BaCaCdPAs [Cmc21] by PBEsol => ΔEf -1.0 eV atom⁻¹
Ga2Au3AgTi2 [P4mm, No. 99] by MACE-MPA-0 (machine-learned potential) => ΔEf -0.2 eV atom⁻¹
TiCsTe2 [C2/c, No. 15] by PET-OMat-S+D3(BJ) (machine-learned potential) => ΔEf -0.8 eV atom⁻¹
PdRhLaSi2 [I-4m2, No. 119] by MS-B86bl (remark: doubtful: it includes the strain energy of another functional's geometry) => ΔEf -1.0 eV atom⁻¹
Al3Sb2As [Cmcm, No. 63] by MACE-MPA-0 (machine-learned potential) => ΔEf 0.0 eV atom⁻¹
TaMo3Ir8Co4 [Cm] by MACE-MPA-0 (machine-learned potential) => ΔEf -0.3 eV atom⁻¹
PdBaGe2 [R-3m, No. 166] by OFR2 (remark: doubtful: it includes the strain energy of another functional's geometry) => ΔEf -0.7 eV atom⁻¹
Ti3Nb2Hf2C7 [R-3m, No. 166] by WC (remark: doubtful: it includes the strain energy of another functional's geometry) => ΔEf -0.9 eV atom⁻¹
Ga2InTe3 [C2/m, No. 12], two-dimensional crystal, thickness 1 layer by PET-OMAD-S+D3(BJ) (machine-learned potential) => ΔEf -0.1 eV atom⁻¹
GaIrSrBa [R3m, No. 160] by LDA (remark: doubtful: it includes the strain energy of another functional's geometry) => ΔEf -0.4 eV atom⁻¹
Pb2Sr2Sb2O [I4mm, No. 107] by SevenNet-0 (machine-learned potential) => ΔEf -0.9 eV atom⁻¹
Ag5Cu3 [I4mm] by r2SCAN => ΔEf 0.1 eV atom⁻¹